{"compound": "AlSn15O32", "space_group": "Fmmm", "system": "(010) surface", "method": "r2SCAN meta-GGA", "surface energy [J/m²]": 1.29}
{"compound": "GaAl₂N₃", "space_group": "Cm", "method": "r2SCAN+rVV10", "net moment [μB per atom]": 0.00}
{"compound": "Ag₈In₈PTe₇Se₈", "space_group": "C2", "method": "HSEsol", "density [g/cm³]": 5.93, "energy above competing phases [meV/atom]": 50}
{"compound": "TaNiSi", "space_group": "Pnma", "method": "r2SCAN meta-GGA", "volume [Å³ per atom]": 13.2}
{"compound": "Zr₅C₃N₂", "space_group": "R-3m", "method": "DFT (PBEsol)", "density [g/cm³]": 6.98, "energy above competing phases [meV/atom]": 9, "states at Fermi level [per eV per atom]": 0.22}
{"compound": "HoHfGe", "space_group": "P4/nmm", "method": "r2SCAN meta-GGA", "bulk modulus [GPa]": 95}
{"compound": "Mg₆Zn₇", "space_group": "R-3m", "system": "C interstitial defect", "method": "r2SCAN meta-GGA", "binding energy of one added C atom [eV]": -2.04, "volume that one added C atom takes up [Å³]": 4.0, "change of the cell's net moment with one C atom added [μB]": 0.00}
{"compound": "YMn2Ge2", "space_group": "I4/mmm", "method": "r2SCAN meta-GGA", "calculated band gap [eV]": 0.00}